Simulation summary

Ac2 Ga1 Rb1 Se5 (I4/mcm, tetragonal), elements: metals by DFT-HSE06 → minimum anti-site pair energy 0.66 eV
Al1 Cu1 Ge2 P4 (010) surface (Pc, monoclinic), slab: large by the study of adsorption in HSE06+D4 (starting from r²SCAN's structures) → HSE06+D4 adsorption energy of hydrogen -0.54 eV
Ca3 Dy2 Ge3 O12 (Ia-3d, cubic) by DFT-r2SCAN (remark: 4f levels left out) → computed bandgap 4.00 eV
orthorhombic stannous sulfide (Pnma, orthorhombic) by an optimally tuned hybrid (PBE-based, with a spin-orbit correction) → computed energy difference ΔEg between the smallest direct and fundamental band gaps using the optimally tuned (OT) hybrid 0.26 eV
Al4 Ba2 La14 O5 Te2 (I4/mmm, tetragonal) by r²SCAN+rVV10 → surface energy γ of the lowest-energy face in its most stable termination 0.42 J/m²
Au1 Ba1 Si1 (P213, cubic), point defect V_Ba^0 by DFT-r2SCAN → ΔM_tot per vacancy 0.00 μ_B
ordered Ga0.25Al0.75N (Pmn21, orthorhombic), point defect Cu_i by the study of a defect (r²SCAN, against HSE06's band edges, with one trapped carrier's self-interaction removed) → defect formation energy at mid-gap under the most favorable growth conditions 4.75 eV, formation energy of interstitial Cu at mid-gap, referenced to elemental Cu 4.71 eV
Os4ZnAl6Ge (P2), (010) surface by DFT-r2SCAN (remark: may be polar) → surface formation energy 2.19 J/m²
Cs2 F24 K6 Rb6 Si4 Te3 (R-3m, rhombohedral) by DFT-r2SCAN → shear modulus 8 GPa, Young's modulus of elasticity 20 GPa
Fe3Ni4Al8 (Pm-3m) by DFT-r2SCAN → atomic volume 12.5 Å³/atom
ThZr2O6 (C2/m) by r²SCAN, of the electrons alone, at long wavelengths → refractive index 2.041, refractive index anisotropy (Δn) 0.082
O6 Pa2 Sr1 (Immm, orthorhombic) by DFT-r2SCAN → shear modulus 64 GPa, Young's modulus of elasticity 173 GPa
In1 O6 Te1 Tl1 (Cmmm, orthorhombic) by r²SCAN+rVV10 → net magnetization 0.00 μB/atom
TiW2O6 (Pbcn) by DFT-r2SCAN → computed bandgap 0.00 eV
Ba1 Cu2 Ge1 S2 Se2 (Ama2, orthorhombic) by DFT-r2SCAN → bulk modulus B 50 GPa
Cs1 Ta3 Te3 (P21/m, monoclinic) by r²SCAN+rVV10 → bulk modulus B 29 GPa
La2ScZrN4 (Imma) by DFT-r2SCAN → E_f -1.72 eV per atom
Ba2 Ir1 O4 (010) surface (C2, monoclinic) by DFT-r2SCAN → surface formation energy 0.66 J/m²
La3Ir3O11 (Pn-3) by DFT-r2SCAN → shear modulus 57 GPa, Young's modulus of elasticity 153 GPa
ordered Ga0.5Al0.5Ge0.5Si0.5Se (R-3m, rhombohedral) by r²SCAN+rVV10 → atomic volume 23.7 Å³/atom
Ba1 Cl1 O3 V1 (Pnma, orthorhombic) by DFT-r2SCAN → crystal density 4.41 g/cc, energy above the convex hull of competing phases -16 meV/atom, cohesive energy 5.62 eV per atom
Al35 Eu1 N35 O1 (P3m1, trigonal) by DFT-r2SCAN → E_f -1.62 eV per atom
Bi3 La1 O6 (Ia-3, cubic) by DFT-r2SCAN → E_f -1.82 eV per atom
Cl1 F2 In1 (Imma, orthorhombic) by r²SCAN+rVV10 → net magnetization 0.00 μB/atom
Cu3 H6 Ir1 (Im-3m, cubic) by r²SCAN+rVV10 → computed bandgap 0.17 eV
As2 La2 Pt1 (P63/mmc, hexagonal) by r²SCAN+rVV10 → E_f -1.61 eV per atom
C1 O2 Ta2 Ti1 (Pm, monoclinic) by DFT-r2SCAN → crystal density 11.14 g/cc, cohesive energy 7.38 eV per atom, electronic DOS g(EF) 0.108 per eV per atom
C1 N2 Sr1 Zr2 (01-13) surface (P-3m1, trigonal) by DFT-r2SCAN → surface formation energy 1.24 J/m²
Ni1 Si1 Sr1 (P213, cubic) by DFT-r2SCAN → crystal density 4.67 g/cc, energy above the convex hull of competing phases -15 meV/atom, cohesive energy 4.25 eV per atom, electronic DOS g(EF) 0.20 per eV per atom
ZrZn3 (Pm-3m), (110) surface by DFT-r2SCAN → surface formation energy 1.64 J/m²
BaCo2(AsO4)2 (barium cobalt arsenate) (R-3, rhombohedral) by r²SCAN+U (remark: the magnetic order is undecided) → net magnetization 0.46 μB/atom
CuReO4 (copper(I) perrhenate) (Cmcm, orthorhombic) by r²SCAN+U+rVV10 → atomic volume 13.4 Å³/atom